First-principles data

Formula  System  Functional  Remark  Electron-impact total ionization cross section (TICS) at 20 eV [Å²]  Electron-impact total ionization cross section (TICS) at 30 eV [Å²]  Electron-impact total ionization cross section (TICS) at 50 eV [Å²]  Electron-impact total ionization cross section (TICS) at 70 eV [Å²]  Electron-impact total ionization cross section (TICS) at 100 eV [Å²]  Electron-impact total ionization cross section (TICS) at 200 eV [Å²]
gaseous SnF4  name: tin tetrafluoride  binary-encounter-Bethe (BEB) theory on Hartree-Fock orbitals with an ωB97M-V threshold  not checked against measurements  0.566  2.63  4.95  5.99  6.52  6.07